First-principles data

formula; symmetry; theory; absorption cross section per unit volume of a small sphere in water from 400 to 700 nm [μm²/μm³]; absorption cross section per unit volume of a small sphere in water from 700 to 1350 nm [μm²/μm³]
Ca3NiCu8; R-3m; r2SCAN; 26; 4.2
Sc2ZnGa2; P4/mbm; r2SCAN; 17; 5.6
BaCaPdAu; R3m; r2SCAN; 27; 6.8
Ca2Ga5Al3; P-4m2; r2SCAN; 8.5; 4.3
zinc monoarsenide (ZnAs); Cm; r2SCAN; 6.8; 2.0
ZrNiSb; P-6m2; r2SCAN; 13; 5.7
CuZn6Ga; P4/mmm; r2SCAN; 8.1; 0.59
MnCuZnGa; Pmmm; r2SCAN; 13; 3.6
Ca4AgInN2; Amm2; r2SCAN; 27; 8.8
SrCu5Si2; Immm; r2SCAN; 28; 5.2
Re3N; P-6m2; r2SCAN; 8.4; 5.1
SrPdAu2Ge; Imm2; r2SCAN; 27; 7.2